Crystal & Space group & Case & Functional & Work function [eV] \\
\hline
HgNi & Pm$\bar{3}$m & (110)-oriented surface, nonmagnetic calculation & GGA-PBE & 4.66 \\
L12 AlZr$_3$ & - & (110)-oriented surface & GGA-PBE & 3.83 \\
Al$_4$Ba & I4/mmm & (100)-oriented surface & GGA-PBE & 3.42 \\
TlS & Fm$\bar{3}$m & (331)-oriented surface & GGA-PBE & 4.41 \\
CoWP & Pnma & (111)-oriented surface, nonmagnetic calculation & r2SCAN meta-GGA & 4.58 \\
ZnRhZr & Cmcm & (130)-oriented surface & r²SCAN+rVV10 & 3.96 \\
InHg & R$\bar{3}$m & (01$\bar{1}$2)-oriented surface & GGA-PBE & 3.89 \\
Rh2Ge & Pnma & (112) surface & r2SCAN meta-GGA & 4.65 \\
Au$_2$Pd$_9$Mg$_{10}$ & I4/mmm & (112)-oriented surface & r2SCAN meta-GGA & 4.20 \\
InTe & Fm$\bar{3}$m & (100)-oriented surface & GGA-PBE & 4.45 \\
LiSrPd & P63/mmc & (11-20) surface, another cut & r2SCAN meta-GGA & 2.92 \\
Pd$_2$Ba$_2$As & Immm & (110)-oriented surface & r2SCAN meta-GGA & 1.65 \\
Th$_3$Yb$_2$ & P$\bar{3}$m1 & (10$\bar{1}$2)-oriented surface & r²SCAN+rVV10 & 3.36 \\
IrThSi & P4/nmm & (001)-oriented surface & GGA-PBE & 2.70 \\
Cu$_4$Pd & P2$_1$3 & (100)-oriented surface & GGA-PBE & 4.50 \\
Pa$_2$SbTe & Fm$\bar{3}$m & (110)-oriented surface & r²SCAN+rVV10 & 3.22 \\